hydroxylated monoclinic HfO2(-111) surface bearing 2.3 terminal OH and 2.3 bridging OH per nm², reaction O-H* + O-SiH3* → (O)2SiH2* + H2 (later ligand exchange; following O-H* + SiH3(NiPr2) → O-SiH3* + HNiPr2; the grafted Si is bonded to two O of the surface), simulation cell of area 1.31 nm² by rev-vdW-DF2//r²SCAN+rVV10 (remark: r2SCAN+rVV10 missed its lab check on barriers; a higher saddle may lie on the way; the saddle covers only a later part of the step) -> activation energy 0.23 eV
amorphous mixed oxide of indium, gallium and zinc in the atomic proportions 5:1:6, O atom (neighbours Ga at 1.82 Å (which has 4 O), In at 2.07 Å (5 O), In at 2.13 Å (5 O); 3.49 Å from the defect) at an O vacancy holding one H (charge +1; as H on metal; the missing O was bonded to 2 In and 2 Zn; nearest metals Zn at 1.7 Å, In at 2.0 Å, In at 2.6 Å, Zn at 2.8 Å and Zn at 3.0 Å) by DFT (r2SCAN) (remark: not checked against measurements; a learned potential made the glass; without the cell's charged background, about 0.2 eV higher per unit of positive charge; with the core hole its sign may differ) -> initial-state contribution to the O 1s binding energy shift from the average over O atoms in the defect-free film 0.13 eV, initial-state contribution to the O 1s binding energy shift, referenced to the same atom with no defect present -0.80 eV
substrate-free ZrO2 film 6 cation layers thick, cut parallel to the (001) plane of the monoclinic P21/c crystal, 2×1 lateral cell (54 Å²), no adsorbates, 1 substitutional Ce at Zr sites, dopants in the subsurface cation layer by LDA on r²SCAN+rVV10 geometries (remark: the same calculation in r2SCAN+rVV10 missed its lab check) -> segregation energy of Ce from the film's middle, negative if favorable -0.341 eV per Ce
amorphous In-Ga-Zn oxide (In:Ga:Zn = 1:2:1), Ga atom (bonded to 4 O; 3.00 Å from the defect) at an O vacancy holding one H (charge -1; as H on metal; the missing O was bonded to 1 In, 1 Ga and 1 Zn; nearest metals Zn at 1.7 Å, Ga at 1.9 Å, In at 2.6 Å, Ga at 3.0 Å and Ga at 3.4 Å) by LAK on r²SCAN geometries (remark: such values missed their lab check; a learned potential made the glass; it may ionize in a larger cell; metals trap two of the electrons, and in HSE06 such forms are almost never as stable as charge +1) -> C_Q (e²qQ/h) of ⁷¹Ga -19.0 MHz
reaction Mo((CH3)3CN)2* → Mo(CH3C(CH2)(CH3)N)((CH3)3CN)* + H* on Si-terminated Mo5Si3(110) by optB88-vdW//rev-vdW-DF2 (remark: the same calculation in rev-vdW-DF2 missed its lab check) -> barrier height from the adsorbed reactant to the transition state 1.55 eV
Be-substituted cubic BN (F-43m) ([Be] = 2.7×10²¹ cm⁻³, 3.12% of B sites), without spin-orbit coupling, periodic arrangement of neutral dopant atoms, undoped bulk r2SCAN cell dimensions by LAK on r²SCAN geometries (remark: the same calculation in HSE06 missed its lab check) -> theoretical doping-induced band gap change between the host-like band edges -0.034 eV
zinc blende GaN with Sr on 4.17% of the cation sites and Ti on 4.17% of the cation sites, stress-free, one quasi-random Ga44Sr2Ti2N48 cell by r²SCAN+rVV10 -> ECN of N 3.9, average bond length of N 1.951 angstrom
Al(N(CH3)2)2Cl on an Al-terminated D0₂₃-ZrAl3(110) slab by RPBE//rev-vdW-DF2 (remark: the same calculation in rev-vdW-DF2 missed its lab check) -> adsorbate binding energy (negative = attractive) -1.50 eV, formation energy referenced to solid Al and gas-phase CH4, NH3, HCl and H2 1.69 eV